r2SCAN-L predicts that Hf4TiW (Amm2, orthorhombic) has a calculated E_gap of 0.0 eV.